First-principles data

According to DFT (r2SCAN), La₂ZrPt₃Si₄ (space group P4̄m2) has an electrons per atom (filled shells, La 5d) of 2.2, a band centre from the Fermi level (filled shells, La 5d) of -2.79 eV, an electrons per atom (filled shells, La 4f) of 0.2, a band centre from the Fermi level (filled shells, La 4f) of -1.81 eV, an electrons per atom (filled shells, Zr 4d) of 3.1 and a band centre from the Fermi level (filled shells, Zr 4d) of -2.16 eV.
At the DFT (r2SCAN) level, Cr₂MnGa (space group Imm2) shows an electrons per atom (filled shells, Cr 3d) of 5.1, a band centre from the Fermi level (filled shells, Cr 3d) of -2.50 eV, an electrons per atom (filled shells, Mn 3d) of 5.6, a band centre from the Fermi level (filled shells, Mn 3d) of -3.46 eV, an electrons per atom (filled shells, Ga 4s) of 1.2 and a band centre from the Fermi level (filled shells, Ga 4s) of -7.49 eV.
According to DFT (r2SCAN), Rb₂Pb(OH)₆ (space group R3̄) has an electrons per atom (filled shells, O 2p) of 5.0, a band centre from the valence band top (filled shells, O 2p) of -1.80 eV, an electrons per atom (filled shells, H 1s) of 0.3 and a band centre from the valence band top (filled shells, H 1s) of -4.56 eV.
At the r2SCAN+U level, Sr₄Mn₃O₁₀ (space group I4/mmm) shows an electrons per atom (filled shells, Mn 3d) of 4.8, a band centre from the valence band top (filled shells, Mn 3d) of -4.30 eV, an electrons per atom (filled shells, O 2p) of 5.1 and a band centre from the valence band top (filled shells, O 2p) of -2.38 eV.
According to DFT (r2SCAN), erbium(III) sulfide (Er₂S₃) (space group P2₁/m) has an electrons per atom (filled shells, Er 5d) of 1.8, an electrons per atom (filled shells, S 3p) of 4.7 and a band centre from the valence band top (filled shells, S 3p) of -2.29 eV.
According to DFT (r2SCAN), NbMn₂Pd₈ (space group C2/m) has an electrons per atom (filled shells, Nb 4d) of 3.9, a band centre from the Fermi level (filled shells, Nb 4d) of -3.13 eV, an electrons per atom (filled shells, Mn 3d) of 5.4, a band centre from the Fermi level (filled shells, Mn 3d) of -3.25 eV, an electrons per atom (filled shells, Pd 4d) of 9.3 and a band centre from the Fermi level (filled shells, Pd 4d) of -3.06 eV.
According to r2SCAN+U, MnP₄O₁₁ (space group P2₁/c) has an electrons per atom (filled shells, Mn 3d) of 5.1, a band centre from the valence band top (filled shells, Mn 3d) of -1.53 eV, an electrons per atom (filled shells, P 3p) of 1.0, a band centre from the valence band top (filled shells, P 3p) of -7.26 eV, an electrons per atom (filled shells, O 2p) of 4.8 and a band centre from the valence band top (filled shells, O 2p) of -4.72 eV.
According to r2SCAN+rVV10, Na₂AuBi (space group Cmcm) has an electrons per atom (filled shells, Au 5d) of 9.8, a band centre from the valence band top (filled shells, Au 5d) of -4.02 eV, an electrons per atom (filled shells, Bi 6s) of 1.8, a band centre from the valence band top (filled shells, Bi 6s) of -10.67 eV, an electrons per atom (filled shells, Bi 6p) of 4.2 and a band centre from the valence band top (filled shells, Bi 6p) of -1.87 eV.
According to DFT (r2SCAN), PbSc2(SeO3)4 (space group P1) has an electrons per atom (filled shells, Pb 6s) of 1.9, a band centre from the valence band top (filled shells, Pb 6s) of -5.62 eV, an electrons per atom (filled shells, Pb 6p) of 0.8, a band centre from the valence band top (filled shells, Pb 6p) of -2.89 eV, an electrons per atom (filled shells, Sc 3d) of 1.2 and a band centre from the valence band top (filled shells, Sc 3d) of -3.27 eV.
At the DFT (r2SCAN) level, La₂Zn₃In₅ (space group Ibam) shows an electrons per atom (filled shells, In 5s) of 1.2, a band centre from the Fermi level (filled shells, In 5s) of -6.09 eV, an electrons per atom (filled shells, In 5p) of 2.5 and a band centre from the Fermi level (filled shells, In 5p) of -3.04 eV.
At the DFT (r2SCAN) level, LiAgO2 (space group P42/mmc) shows an electrons per atom (filled shells, Ag 4d) of 9.1, a band centre from the valence band top (filled shells, Ag 4d) of -4.25 eV, an electrons per atom (filled shells, O 2p) of 5.0 and a band centre from the valence band top (filled shells, O 2p) of -2.33 eV.
According to DFT (r2SCAN), Cr₂NiPt₆ (space group Fmmm) has an electrons per atom (filled shells, Cr 3d) of 4.9, a band centre from the Fermi level (filled shells, Cr 3d) of -2.32 eV, an electrons per atom (filled shells, Ni 3d) of 8.7, a band centre from the Fermi level (filled shells, Ni 3d) of -2.18 eV, an electrons per atom (filled shells, Pt 5d) of 9.0 and a band centre from the Fermi level (filled shells, Pt 5d) of -3.63 eV.